[r²SCAN ΔSCF] monoclinic zirconium(IV) oxide (P2₁/c, monoclinic), complex formed by a F substitutional on O and a Ga substitutional on Zr, charge -2, on the O site with 3 Zr at 2.05 to 2.16 Å, atom: Zr with 6 O at 2.05 to 2.25 Å and 1 F at 2.21 Å, 2.2 Å from the defect (remark: such values missed their lab check, which had only other elements): initial-state part of the Zr 3d shift (relative to the perfect crystal) = -0.22 eV